Calculated properties

compound & system & functional & remark & thermodynamic energy threshold E_thr at 0 K [eV] \\
\hline
dissociation of gas-phase AlCl3(OH2) on electron capture into neutral Cl and a loose fragment complex of overall formula AlCl2(OH2)⁻ & - & PBE0-D3(BJ)//ωB97X-D3(BJ) & not checked against measurements & 3.24 \\
gas-phase dissociative ionization e⁻ + TiCpF → TiCp + F⁺ + 2 e⁻ & - & ωB97M-V//ωB97X-D3(BJ) & not checked against measurements; a ground state's spin is unsure & 24.18 \\
the gas-phase dissociative electron attachment e⁻ + SbH2Br → SbHBr + H⁻ & - & PBE0-D3(BJ)//ωB97X-D3(BJ) & not checked against measurements & 2.01 \\
electron-impact cracking of CHF2O gas to CHF2⁺ + O + 2e⁻ & parent molecule: difluoromethoxy radical & r2SCAN-D4//ωB97X-D3(BJ) & not checked against measurements & 13.13 \\
the gas-phase dissociative ionization e⁻ + GeClI2 → GeI2 + Cl⁺ + 2 e⁻ & - & CCSD(T)//ωB97X-D3(BJ) & not checked against measurements & 15.06 \\
dissociative electron capture by gaseous AlCl(NH2) to give Al(NH2) + Cl⁻ & - & r2SCAN-D4//ωB97X-D3(BJ) & not checked against measurements & 0.06 \\
the gas-phase ion-pair formation e⁻ + MoCpH(CO)3 → MoH(CO)3⁺ + Cp⁻ + e⁻ & - & B2GP-PLYP-D3(BJ)//ωB97X-D3(BJ) & not checked against measurements & 10.75 \\
gas-phase electron-impact dissociative ionization CH2FCH2 + e⁻ → CH2FCH⁺ (rearranged) + H + 2e⁻ & parent molecule: 2-fluoroethyl radical & ωB97M-V//ωB97X-D3(BJ) & not checked against measurements & 11.45 \\
gas-phase dissociative electron attachment e⁻ + Si(NsBu2) → Si⁻ + NsBu2 & - & ωB97M-V//ωB97X-D3(BJ) & not checked against measurements & 2.52 \\
gas-phase dissociative ionization e⁻ + Rh(hfac)(CO) → Rh(CO)⁺ + hfac + 2 e⁻ & hfac: hexafluoroacetylacetonato & ωB97M-V//ωB97X-D3(BJ) & not checked against measurements & 11.27 \\
gas-phase dissociative ionization e⁻ + YCl2(SMe) → YCl(SMe)⁺ + Cl + 2 e⁻ & - & PBE0-D3(BJ)//ωB97X-D3(BJ) & not checked against measurements & 11.38 \\
gas-phase dissociative electron attachment e⁻ + WF5(NHtBu) → WF4(NHtBu)⁻ + F & - & B2GP-PLYP-D3(BJ)//ωB97X-D3(BJ) & not checked against measurements & 3.01 \\
the gas-phase dissociative electron attachment e⁻ + Se(OH)(OMe) → Se(OH)⁻ + OCH3 & - & r2SCAN-D4//ωB97X-D3(BJ) & not checked against measurements & 0.58 \\
gas-phase dissociative ionization e⁻ + GaMe2(NHtBu) → GaMe(NHtBu) + CH3⁺ + 2 e⁻ & - & PBE0-D3(BJ)//ωB97X-D3(BJ) & not checked against measurements & 13.13 \\
gas-phase dissociative ionization e⁻ + InH2(NHtBu) → InH2⁺ + NHtBu + 2 e⁻ & - & PBE0-D3(BJ)//ωB97X-D3(BJ) & not checked against measurements & 9.59 \\
Fe⁻ + S channel of DEA to gaseous FeS & - & B2GP-PLYP-D3(BJ)//ωB97X-D3(BJ) & not checked against measurements & 2.78 \\
dissociative (e,2e) reaction of gas-phase BFI leading to neutral BI and the F⁺ ion & - & r2SCAN-D4//ωB97X-D3(BJ) & not checked against measurements & 23.51 \\
gas-phase DEA reaction MoOS + e⁻ → MoS⁻ + O & - & B2GP-PLYP-D3(BJ)//ωB97X-D3(BJ) & not checked against measurements & 5.17 \\
e + C2F5Br → CF3 + CF2Br+ + 2e (dissociative ionization, gas phase) & parent molecule: bromopentafluoroethane & CCSD(T)//ωB97X-D3(BJ) & - & 12.34 \\
gas-phase dissociative electron attachment e⁻ + Ru(allyl)I → RuI⁻ + allyl & - & PBE0-D3(BJ)//ωB97X-D3(BJ) & not checked against measurements & 1.57 \\
the gas-phase dissociative ionization e⁻ + Ru(PH3) → Ru⁺ + PH3 + 2 e⁻ & - & B2GP-PLYP-D3(BJ)//ωB97X-D3(BJ) & not checked against measurements; a species has a lower, rearranged form; an atom's spin-orbit lowering may be too small & 8.40 \\
gas-phase dissociative ionization e⁻ + SiMe2(NEtMe) → SiMe(NEtMe)⁺ + CH3 + 2 e⁻ & - & CCSD(T)//ωB97X-D3(BJ) & not checked against measurements & 9.50 \\
the gas-phase dissociative ionization e⁻ + Al(SiH3)Cl → AlCl⁺ + SiH3 + 2 e⁻ & - & B2GP-PLYP-D3(BJ)//ωB97X-D3(BJ) & not checked against measurements & 10.17 \\
gas-phase DEA reaction SnFCl + e⁻ → SnF⁻ + Cl & - & B2GP-PLYP-D3(BJ)//ωB97X-D3(BJ) & not checked against measurements & 2.97 \\
gas-phase ion-pair process e⁻ + SiF(OH)3 → SiF(OH)2⁺ + OH⁻ + e⁻ & - & PBE0-D3(BJ)//ωB97X-D3(BJ) & not checked against measurements & 11.60 \\
dissociative (e,2e) reaction of gas-phase PO2F leading to neutral POF and the O⁺ ion & - & CCSD(T)//ωB97X-D3(BJ) & not checked against measurements & 18.16 \\
gas-phase dissociative ionization e⁻ + ZnEt2(NH3) → ZnEt(NH3) + C2H5⁺ + 2 e⁻ & - & ωB97M-V//ωB97X-D3(BJ) & not checked against measurements & 10.90 \\
gas-phase ion-pair formation e⁻ + EtOH → C2H5⁺ + OH⁻ + e⁻ & parent molecule: ethanol & PBE0-D3(BJ)//ωB97X-D3(BJ) & not checked against measurements & 10.43 \\
gas-phase dissociative electron attachment e⁻ + AcOEt → OEt⁻ + CH3CO & parent molecule: ethyl acetate & CCSD(T)//ωB97X-D3(BJ) & not checked against measurements & 2.59 \\
the gas-phase dissociative electron attachment e⁻ + MnCp → Mn + Cp⁻ & - & r2SCAN-D4//ωB97X-D3(BJ) & not checked against measurements & 1.18 \\
gas-phase dissociative electron attachment e⁻ + OtBu → tBu + O⁻ & parent molecule: tert-butoxyl radical & r2SCAN-D4//ωB97X-D3(BJ) & not checked against measurements & 2.41 \\
the gas-phase dissociative electron attachment e⁻ + GaMe2(SiH3) → GaMe2 + SiH3⁻ & - & PBE0-D3(BJ)//ωB97X-D3(BJ) & not checked against measurements & 1.57 \\